rhombohedral Ba1 O6 Sr1 Zr2 (R3m), at 20 GPa | rigid-ion Morse (force field) | cell volume per atom 13.4 Å^3/atom